[r2SCAN+rVV10] Ni3Sn-type Ti3In (30-31): E_surf = 1.96 J/m2
[DFT (r2SCAN)] orthorhombic Pb3Ti2O7 (Imm2, no. 44): ρ_calc = 7.86 g/cc, E_coh per atom = 5.43 eV per atom
[r2SCANh, of the electrons alone, at long wavelengths] tetragonal ZnIn2SnP4 (I-42m, no. 121): optical birefringence = 0.007, index of refraction = 3.064
[r2SCAN+rVV10] tetragonal AgZn2InTe4 (I-42m, no. 121): volume = 30.8 Å³ per atom
[r2SCAN+rVV10] HgCd4Ga2Se8 (I-4m2), temperature: 300: phonon thermal conductivity along the c axis at room temperature from r2SCAN Boltzmann transport calculations = 1.98 W m-1 K-1
[DFT (r2SCAN)] monoclinic Sc5HfN4 (C2/m, no. 12): volume = 14.0 Å³ per atom
[DFT (r2SCAN)] monoclinic Ag3Al5 (Cm, no. 8): ρ(300 K) for 8 nm × 8 nm wire from r2SCAN = 18.5 μΩ·cm
[Boltzmann equation in PET-MAD, on a structure that the potential relaxed and DFT didn't] monoclinic BiO2 (bismuth dioxide) (C2/c, no. 15), temperature: 300: relative coherence contribution to the lattice thermal conductivity at room temperature (BTE, machine-learned potential) = 6.00 %, relative contribution of four-phonon processes to the scattering of heat-carrying modes at room temperature, from the Boltzmann transport equation with a machine-learned potential = 7.9 %, MLIP-BTE mean free path Λ50 at 50% thermal conductivity accumulation at room temperature = 16.2 nm, a-axis lattice thermal conductivity at room temperature (BTE, machine-learned potential) = 5.03 W m-1 K-1, MLIP-based phonon thermal conductivity in the b direction at room temperature from Boltzmann transport theory = 4.02 W m-1 K-1, κL,c(300 K) from MLIP + phonon BTE = 5.20 W m-1 K-1